DFT results

Calculations on Sr3Al2Si3O12 (Ia-3d) (temperature: 600) with Boltzmann equation in PET-MAD, on a structure that the potential relaxed and DFT didn't yield a mean phonon thermal conductivity κph at 600 K from the Peierls-Boltzmann equation with a learned interatomic potential of 3.80 W/m·K, a largest eigenvalue of the κl tensor at 600 K (MLIP + BTE) of 3.80 W/m·K, a κL along the lowest-κ direction at 600 K (MLIP, BTE) of 3.80 W/m·K, a max/min LTC anisotropy at 600 K (MLIP-BTE) of 1.00, an average lattice thermal conductivity without isotope scattering at 600 K from the Boltzmann transport equation with a machine-learned interatomic potential of 3.81 W/m·K and a MLIP-BTE average phonon linewidth normalized by frequency at 600 K of 2.68 %.
With Boltzmann equation in PET-OMat, on a structure that the potential relaxed and DFT didn't, we obtain for tristrontium uranate (Sr3UO6) (No. 148) (temperature: 600) a mean phonon thermal conductivity κph at 600 K from the Peierls-Boltzmann equation with a learned interatomic potential of 2.52 W/m·K, a largest eigenvalue of the κl tensor at 600 K (MLIP + BTE) of 2.62 W/m·K, a κL along the lowest-κ direction at 600 K (MLIP, BTE) of 2.33 W/m·K, a max/min LTC anisotropy at 600 K (MLIP-BTE) of 1.13, an average lattice thermal conductivity without isotope scattering at 600 K from the Boltzmann transport equation with a machine-learned interatomic potential of 2.52 W/m·K and a MLIP-BTE average phonon linewidth normalized by frequency at 600 K of 5.60 %.